DFT results

PBEsol run on Zr3N4 (space group No. 166), neutral missing Zr atom (6-fold site), 28-atom cell (remark: doubtful) finished: net spin moment of the cell = 0.000 μB
r2SCAN run on cubic Hf3N4, Hf-site Cr, 1 in 12 finished: net spin moment of the cell = 2 μB, largest spin moment on one atom = 2.031 μB
SCAN+rVV10 run on Hf2ZrTiO8 (space group P-42m), Nb substituting for Ti, 1 in 4 finished: net spin moment of the cell = 1 μB, largest spin moment on one atom = 0.760 μB
r²SCAN+rVV10 run on hexagonal AgNiO2 (space group No. 194), neutral interstitial F atom, 32-atom cell finished: net spin moment of the cell = 9 μB
HSE06 run on zinc-blende InSb, In-site Pd, 1 in 16 (remark: doubtful) finished: net spin moment of the cell = 3 μB, largest spin moment on one atom = 0.481 μB
PBEsol run on MgSnN2 (space group No. 33), Sn-site vanadium, 1 in 8 finished: net spin moment of the cell = 0.925 μB, largest spin moment on one atom = 0.515 μB
LDA run on Li4Cl3Br (space group Pm-3m), Pb substituting for Li (next to 6 Cl), 1 in 32 finished: net spin moment of the cell = 1 μB, largest spin moment on one atom = 0.197 μB
HSE06 run on ε-TaN (space group No. 189), Ta-site Cr (6-fold site), 11.1% Cr (remark: doubtful: the cells may differ in a second way, such as a distortion that only some of them made, so their differences needn't come from the stated change) finished: net spin moment of the cell = 2.101 μB, largest spin moment on one atom = 2.357 μB